- C9H12N4S2 [Fdd2, #43]: r2SCAN+rVV10 shifted to the HSE06 gap refractive index n along [100] at λ = 589 nm 2.09, index of refraction along b at a wavelength of 589 nm 1.81, real part of the refractive index for E ∥ c at 589 nm 1.75
- BiCu3O2(SeO3)2Cl francisite: r2SCAN+rVV10 shifted to the HSE06 gap refractive index n along [100] at λ = 589 nm 2.09, index of refraction along b at a wavelength of 589 nm 2.08, real part of the refractive index for E ∥ c at 589 nm 2.01
- KSnVSe4 [Pm, #6]: r2SCAN+rVV10 shifted to the HSE06 gap index of refraction at 589 nm almost perpendicular to the ab-plane 2.65, index of refraction along b at a wavelength of 589 nm 3.30, RI at 589 nm (vibration direction 4° from a) 3.87
- TlPuO4 [P21/c, #14]: r2SCAN shifted to the HSE06 gap index of refraction along b at a wavelength of 589 nm 2.34, RI at 589 nm (vibration direction 42° from a) 2.37, refractive index at 589 nm at 45° to the c axis 2.54
- Ca5V3O12F [P63/m]: r2SCAN shifted to the HSE06 gap refractive index perpendicular to the c axis at 589 nm 1.93, real part of the refractive index for E ∥ c at 589 nm 1.92
- mullite-type SmMn2O5: r2SCAN+U shifted to the HSE06 gap refractive index n along [100] at λ = 589 nm 2.24, index of refraction along b at a wavelength of 589 nm 2.40, real part of the refractive index for E ∥ c at 589 nm 2.42
- Mg4VO5 [I4/m, #87]: r2SCAN+U shifted to the HSE06 gap refractive index perpendicular to the c axis at 589 nm 1.81, real part of the refractive index for E ∥ c at 589 nm 1.85
- Na3Y2PuTe6 [C2/m, #12]: r2SCAN+rVV10 shifted to the HSE06 gap index of refraction at 589 nm almost perpendicular to the ab-plane 2.56, principal refractive index at 589 nm (33° from b) 2.84, RI at 589 nm (vibration direction 33° from a) 2.88
- Na3Bi2PuTe6 [C2/m]: r2SCAN+rVV10 shifted to the HSE06 gap n(589 nm, E ⊥ ab) 3.10, index of refraction along b at a wavelength of 589 nm 3.46, refractive index n along [100] at λ = 589 nm 3.46
- TiNF [P4/nmm, #129]: r2SCAN shifted to the HSE06 gap refractive index perpendicular to the c axis at 589 nm 3.54, real part of the refractive index for E ∥ c at 589 nm 2.14
- La2NHTe [I-4m2, #119]: r2SCAN shifted to the HSE06 gap refractive index perpendicular to the c axis at 589 nm 3.00, real part of the refractive index for E ∥ c at 589 nm 2.98
- KInBr4 [Pnna, #52]: r2SCAN+rVV10 shifted to the HSE06 gap refractive index n along [100] at λ = 589 nm 1.84, index of refraction along b at a wavelength of 589 nm 1.84, real part of the refractive index for E ∥ c at 589 nm 1.83
- SrLa2O4 [Pnma, #62]: r2SCAN shifted to the HSE06 gap refractive index n along [100] at λ = 589 nm 2.01, index of refraction along b at a wavelength of 589 nm 2.04, real part of the refractive index for E ∥ c at 589 nm 2.01
- CsGeI3 [R3m]: r2SCAN+rVV10 shifted to the HSE06 gap refractive index perpendicular to the c axis at 589 nm 3.21, real part of the refractive index for E ∥ c at 589 nm 3.13
- C8H4KNO2 [P21/c, #14]: r2SCAN+rVV10 shifted to the HSE06 gap RI at 589 nm (vibration direction 22° from a) 1.58, index of refraction along b at a wavelength of 589 nm 1.93, refractive index at 589 nm at 38° to the c axis 2.06
- Rb2Pb2Se2S [C2/m, #12]: r2SCAN shifted to the HSE06 gap + spin-orbit coupling refractive index at 589 nm at 22° to the c axis 2.57, index of refraction along b at a wavelength of 589 nm 2.67, RI at 589 nm (vibration direction 49° from a) 3.73
- BaDy2CoO5 [Immm, #71]: r2SCAN+U shifted to the HSE06 gap refractive index n along [100] at λ = 589 nm 2.09, index of refraction along b at a wavelength of 589 nm 2.06, real part of the refractive index for E ∥ c at 589 nm 2.08
- VO2(M1) [P21/c]: r2SCAN+U shifted to the HSE06 gap refractive index at 589 nm at 49° to the c axis 2.93, RI at 589 nm (vibration direction 27° from a) 3.17, index of refraction along b at a wavelength of 589 nm 3.25 [lab value: refractive index = 2.51 (at 630 nm)]
- WTeCl9 [P-1, #2]: r2SCAN+U+rVV10 shifted to the HSE06 gap principal refractive index at 589 nm (42° from b) 2.35, principal refractive index at 589 nm (49° from b) 2.46, RI at 589 nm (vibration direction 29° from a) 2.52
- SiSeS [Ima2]: r2SCAN+rVV10 shifted to the HSE06 gap refractive index n along [100] at λ = 589 nm 2.40, index of refraction along b at a wavelength of 589 nm 2.17, real part of the refractive index for E ∥ c at 589 nm 2.16
- Ba2ScMoO6 [P42/mnm, #136]: r2SCAN+U shifted to the HSE06 gap refractive index perpendicular to the c axis at 589 nm 1.85, real part of the refractive index for E ∥ c at 589 nm 1.28
- C12H10CrO6 [P21, #4]: r2SCAN+rVV10 shifted to the HSE06 gap real part of the refractive index for E ∥ c at 589 nm 1.86, index of refraction along b at a wavelength of 589 nm 1.89, n(589 nm) for E ⊥ bc 2.03
- Hg5At2 [C2/m]: r2SCAN shifted to the HSE06 gap + spin-orbit coupling RI at 589 nm (vibration direction 6° from a) 3.95, index of refraction along b at a wavelength of 589 nm 3.70, index of refraction at 589 nm almost perpendicular to the ab-plane 3.77
- Na4CdH6 [Cc, #9]: r2SCAN shifted to the HSE06 gap RI at 589 nm (vibration direction 20° from a) 1.69, refractive index at 589 nm at 43° to the c axis 1.71, index of refraction along b at a wavelength of 589 nm 1.71